First-principles data

Crystal & Symmetry & Functional & E$_{CBM}$ − E$_{pin}$ for n-type doping [eV] & p-type dopability limit above the valence band edge [eV] & Minimum of the electron and hole doping limits [eV] \\
\hline
Al$_9$InMg$_5$Te$_{20}$ & P1 & the study of doping limits (r2SCAN+rVV10, against HSE06's band edges) & 0.84 & 1.08 & 0.84 \\